Calculated properties

With DFT-r2SCAN, we obtain for TaFe₂B₂ (I4/mmm) an average volume of tantalum atoms by Bader partitioning of 12.0 Å³, an average volume of iron atoms by Bader partitioning of 9.8 Å³ and an average volume of boron atoms by Bader partitioning of 9.2 Å³.